Calculated properties

| crystal | symmetry | system | functional | E_vac − E_VBM [eV] |
|---|---|---|---|---|
| Mg3Ga2Se6(0 0 1) | C2 | - | r²SCAN | 6.36 |
| CdGa2O4(0 0 1) | Pnma | - | r²SCAN | 6.49 |
| YSc3O6 | Ia-3 | (111) surface | PBEsol | 5.89 |
| ordered ZnSe0.75S0.25(11-20) | R3m | - | r²SCAN | 6.03 |
| SrGa2As2O7(0 1 0) | Pnma | - | r²SCAN | 6.56 |
| Y4Mg3O9 | R32 | (10-17) surface | r²SCAN | 5.48 |
| La3Sb5O12(1 0 0) | I-43m | - | r²SCAN | 4.48 |
| BaZnS2 | Pnma | (101) surface | r²SCAN | 4.69 |
| Mg2ZnO3(1 3 0) | Immm | - | r²SCAN | 5.03 |
| SiN2 | Pa-3 | (100) surface | r²SCAN | 6.10 |
| Zn3TeS2(0 1 0) | Cc | - | r²SCAN | 5.86 |
| CuPt-ordered GaAs0.5P0.5(11-20) | - | - | r²SCAN+rVV10 | 5.32 |